DFT results

r2SCAN+rVV10 gives the band of the C-H stretch of CH3 bonded to N (the 3rd highest in wavenumber of 3 such; one mode per cell) at the reacting site after the step SiMe3* → SiMe2* + Me* (earlier: SiMe3(NMe2) dissociates at its bond to NMe2) on bare ruthenium (0001) substrate (1.0 nm² per periodic cell) (remark: not checked against measurements; the product may have lower forms) an infrared intensity I⊥ (per cell, field perpendicular to the surface plane) of 3.9 km/mol.
HSE06 hybrid DFT gives Al on Ge's site in alpha-quartz GeO2 in P3121 (net spin 1 μB at charge 0 and 0 μB at charge -1) (remark: such values missed their lab check) a relaxation energy in charge state 0, from the equilibrium geometry of charge state -1 of 0.81 eV, a HR factor, q = 0, starting at the q = -1 geometry of 21, an accepting-mode phonon energy ħΩ for charge state 0, along the 0/-1 configuration coordinate of 29 meV, a relaxation energy in charge state -1, from the equilibrium geometry of charge state 0 of 1.31 eV, a HR factor, q = -1, starting at the q = 0 geometry of 30 and an accepting-mode phonon energy ħΩ for charge state -1, along the 0/-1 configuration coordinate of 38 meV.
r2SCAN meta-GGA gives an O atom (bonded to 1 In and 3 Zn; to 1 In and 2 Zn without the defect; 3.02 Å from the defect) at interstitial H (charge -1; as a hydroxyl; nearest metals Zn at 2.5 Å, Zn at 2.6 Å, Zn at 2.6 Å, Zn at 2.7 Å and In at 2.7 Å) in amorphous In-Zn oxide (In:Zn = 1:5) (remark: not checked against measurements; a learned potential made the glass; it may ionize in a larger cell; metals trap two of the electrons, and in HSE06 such forms are almost never as stable as charge +1; includes a lasting rearrangement of the glass; without the cell's charged background, about 0.2 eV higher per unit of positive charge; with the core hole its sign may differ) an initial-state chemical shift of the O 1s binding energy from its mean in the defect-free film of -0.30 eV and an initial-state oxygen 1s core-electron binding energy minus that of the same atom without the defect of 0.11 eV.
optB88-vdW//rev-vdW-DF2 gives the splitting of adsorbed O2 into 2 adsorbed oxygen atoms on the iridium (111) surface carrying 7.8 CO species per square nanometer (slab cell with a surface area of 1.03 nm²) (remark: the same calculation in rev-vdW-DF2 missed its lab check on clean surfaces' barriers; any barrier to entering the layer is left out) an apparent activation energy relative to the gas-phase reactant of -1.20 eV.
HSE06 (relaxed in HSE06) gives F on O's site in amorphous In-Ga-Zn oxide (In:Ga:Zn = 3:2:1) (at an O site originally bonded to Ga at 1.89 Å, Zn at 1.94 Å, In at 2.18 Å, In at 2.49 Å) (remark: a learned potential made the glass; not checked against measurements; one site in one model) a Fermi level, counted upwards from the conduction band minimum, at which the ion takes two electrons and parts into a neutral O vacancy and a distant ion (charge +1) of 0.80 eV.
r2SCAN+rVV10 gives Ag(111) + 6.9 O/nm² (adsorbed on the bare surface) (0.86 nm² slab cell) (remark: a rebuilt layer, which a real surface needn't reach) a number of back bonds broken in the simulation cell of 18.
r2SCAN on HSE06 geometries gives Cr on Zr's site in monoclinic ZrO2 in P21/c (charge -1, spin 3/2, about C1 symmetry, nucleus: Cr with 6 O at 1.93 to 2.23 Å, part of the defect and with the most spin) (remark: transition-metal guests' couplings missed their lab check; the orbital term is left out, and may be large; in a test radical the isotropic part was over 25% off the all-electron value) an isotropic ⁵³Cr hyperfine coupling constant of 28.9 MHz and a chromium-53 anisotropic hyperfine coupling T (A∥ = a_iso + 2T) of -1.01 MHz.
PBE0-D3(BJ)/SMD//B3LYP-D4 gives Si–O bond cleavage in SiF3-OSiH3 (a cluster model of SiO2) by HF2⁻ in aqueous solution (microsolvated by 3 extra waters, 1 mol/L etchant, associative route) (remark: this method missed its lab check) a G_rel of the Si–F bond-forming, H-transfer transition state TS1 (25 °C, zero at separated reactants) of 25.5 kJ/mol.